DFT results

1. CsTc₂P₂ in I4/mmm, No. 139: DFT (PBE) magnetization M 0.00 μ_B/atom
2. ordered Ba₀.₅Sr₀.₅IrSn in P4/nmm, No. 129: DFT (r2SCAN) magnetization M 0.00 μ_B/atom
3. Mg₄Rh₇P₆ in Im3̄m, No. 229: DFT (PBE) magnetization M 0.00 μ_B/atom
4. Ni₂CoAlS₄ in Cm, No. 8: DFT (r2SCAN) magnetization M 0.00 μ_B/atom
5. Ti₄PbBi in I4mm, No. 107: DFT (r2SCAN) magnetization M 0.25 μ_B/atom
6. IrAl3 in Pm-3n: DFT (PBE) magnetization M 0.00 μ_B/atom
7. U5Ga3N in P63/mcm: DFT (r2SCAN) magnetization M 0.36 μ_B/atom
8. YbCrTeO6 in P-421m: r²SCAN+U magnetization M 0.00 μ_B/atom
9. NaMnAlAs₂ in P4̄m2, No. 115: DFT (r2SCAN) magnetization M 0.00 μ_B/atom
10. Sm₂Au₂CdH₂ in P4/mbm, No. 127: DFT (r2SCAN) (remark: 4f moments left out) magnetization M 0.00 μ_B/atom
11. Na₃Cr₄O₁₂ in C2, No. 5: r²SCAN+U magnetization M 0.00 μ_B/atom
12. TlPdCl₃ in Cmcm, No. 63: r²SCAN+rVV10 magnetization M 0.00 μ_B/atom